compound  system  method  remark  in-plane infrared intensity Ix + Iy per cell [km/mol]
α-cristobalite SiO2(101) surface with 4.9 single silanol groups per nm²  band of the umbrella of CH3 bonded to O (3 modes per cell) at the reacting site before the step O-Hf(OMe)3* + H2O → O-Hf(OH)(OMe)2* + MeOH (earlier: Hf(OMe)4 monomer binds at O-H and loses OMe as MeOH), 1.6 nm² cell  PBEsol  not checked against measurements; rough, from few k-points  5.0